Computed values

LuPtSn (#216); GGA-PBEsol; formation enthalpy -1.02 eV atom⁻¹
Cs2CrSnCl6 (#139); HSE; theoretical electronic band gap 1.63 eV